First-principles data

| formula | symmetry | functional | result |
|---|---|---|---|
| monoclinic CaP$_5$ | P2$_1$/m, #11 | r2SCAN meta-GGA | highest Γ-point phonon frequency without LO–TO splitting 500 cm⁻¹; lowest optic-mode frequency ω$_{opt}$,min 90 cm⁻¹; RMS phonon frequency 292 cm⁻¹ |
| cubic LiBaH$_3$ (barium lithium hydride) | Pm$\bar{3}$m, #221 | r2SCAN meta-GGA | highest Γ-point phonon frequency without LO–TO splitting 930 cm⁻¹; lowest optic-mode frequency ω$_{opt}$,min 281 cm⁻¹; in-phase vibration frequency of H and its periodic replicas 733 cm⁻¹ |
| hexagonal LiSi$_8$ | P$\bar{6}$m2, #187 | r2SCAN meta-GGA | highest Γ-point phonon frequency without LO–TO splitting 487 cm⁻¹; lowest optic-mode frequency ω$_{opt}$,min 95 cm⁻¹; RMS phonon frequency 331 cm⁻¹ |
| LiAlS2 | I-42d | r2SCAN+rVV10 | highest Γ-point phonon frequency without LO–TO splitting 444 cm⁻¹; wavenumber of the most intense Raman band in the 120–400 cm⁻¹ region 287 cm⁻¹; differential Raman cross-section per unit volume of the most intense peak between 120 and 400 cm⁻¹ 167.9 10⁻⁹ per cm and steradian; total Raman scattering efficiency in the 120–400 cm⁻¹ range (excluding LO modes) 265.7 10⁻⁹ per cm and steradian; area of the dominant Raman band in the 120–400 cm⁻¹ window normalised to the whole-spectrum area 58 % |